Simulation summary

PBEsol at r2SCAN's lattice gives the (Mg_{In} + Be_{In}) complex in indium phosphide (InP) (Cs-symmetric defect, net charge 0) (remark: the defect has a further local mode, which wasn't calculated; further local modes may be missing) an average Be–P bond length (4 bonds of the defect Be, 64-site supercell, single k-point) of 2.203 angstrom and an average Mg–P bond length (3 bonds of the defect Mg, 64-site supercell, single k-point) of 2.491 angstrom.